Simulation summary

| compound | space group | case | functional | result |
|---|---|---|---|---|
| Ti$_{2}$SiGe | P-6m2, no. 187 | under biaxial strain of +1% in the (11-20) plane | PBEsol | volume 17.0 Å³/atom |
| Y$_{2}$Ga$_{3}$AlN$_{6}$ | P3m1, no. 156 | using the Sc$_{2}$Ga$_{3}$AlN$_{6}$ cell parameters | PBEsol | mean electron mass 0.34 m_e |